Calculated properties

With r2SCAN, we obtain for lead niobium tin oxide (Pb2NbSnO6) in P4/mmm, #123 an average DOS within approximately ±0.2 eV of the Fermi level of 0.378 states/eV per atom.